Calculated properties

According to PBE, ZrRuN2 (R-3m) has a density of 8.568 g/cm³, a mean distance to the nearest neighbour of 2.198 Å, a lattice constant a of 3.316 Å, a lattice constant c of 13.45 Å and a mean distance from the Ru site to its 6 nearest neighbours of 2.176 Å.
According to r2SCAN, SnC7 (P-43m) has a lowest optical phonon at the zone centre (negative if imaginary) of 314.0 cm⁻¹.
According to PET-OMat-S (machine-learned potential), MgCuPCl (P4/mmm) has a formation energy of -0.43 eV per atom.
At the PBEsol level, Co4SiGe (P-6m2) shows a formation energy of -0.31 eV per atom.
According to r2SCAN, FeCoAl2 (Fm-3m) has a mean Fermi velocity of 3.961 10⁵ m/s.
At the PBEsol level, Sr2PbTiO6 (I4/m) shows a density of 6.649 g/cm³, a mean distance to the nearest neighbour of 2.100 Å, a lattice constant a of 5.655 Å, a lattice constant c of 8.220 Å and a shortest distance from Pb to another atom of 2.144 Å.
At the PET-OMat-S (machine-learned potential) level, Sr2InVS6 (Pmm2) shows a formation energy of -1.14 eV per atom.
At the LDA level, HfTiN2 (P-6m2) (-3% (11-20) biaxial strain, out-of-plane dimension fixed) shows a computed band gap of 0.00 eV.